Computed values

According to BEEF-vdW, Sc3In3TiSe8 [R-3m] has a calculated HOMO-LUMO energy gap ΔEHL of 0.000 eV.